Calculated properties

| compound | case | theory | remark | ¹⁷O QCC (C_Q) [MHz] | η (EFG) |
|---|---|---|---|---|---|
| In-Ga-Zn oxide (amorphous, 2:1:1 metal atomic ratio) | O atom (bonded to 2 In, 1 Ga and 1 Zn at 1.87 to 2.24 Å), quenched, defect-free, sample ID 7 | r2SCAN | such values missed their lab check; a learned potential made the glass | -2.68 | 0.89 |